compound & space group & system & theory & remark & migration energy at +2% biaxial strain in the (001) plane [eV] & minimum hopping barrier among orientations at ε = +1% under uniaxial stress σ ∥ [100] [eV] \\
\hline
rhombohedral AlLaO$_{3}$ & R$\bar{3}$c, no. 167 & P$_{i}$ migration, path: the lowest for long-range travel, charge -1 & DFT-r2SCAN & rough, as the host's stress is far from linear; depends on the cell's size; a rival form or path lies close; it may have changed its form; not checked against measurements & 0.852 & 1.304 \\